Computed values

HSE06 on r2SCAN geometries gives a Ga atom (bonded to 4 O; 3.46 Å from the defect) at interstitial H (charge -1; as a hydroxyl; nearest metals Zn at 2.3 Å, Zn at 2.3 Å, Zn at 2.5 Å, Zn at 2.6 Å and Zn at 2.8 Å) in amorphous In-Ga-Zn oxide (In:Ga:Zn = 2:1:3) (remark: such values missed their lab check; a learned potential made the glass; metals trap two of the electrons, and in HSE06 such forms are almost never as stable as charge +1; includes a lasting rearrangement of the glass) a NQCC C_Q for Ga-71 of 7.7 MHz. rev-vdW-DF2//r2SCAN+rVV10 predicts that the etch step *GaF2 + F2(g) → *GaF2-F + F (on 1 P), where F is shared with Ga (F2 splitting its F-F bond; once the site has reacted with 2 F2) on bare (110)-oriented GaP substrate (1.25 nm² cell) (remark: not checked against measurements; a barrierless path may exist; a higher saddle may lie on the way; a lower path may exist; a surface atom is also pulled from its site; the molecule first splits at other atoms; the saddle covers only a later part of the step; the saddle covers only part of the step) has a reverse barrier of 0.09 eV.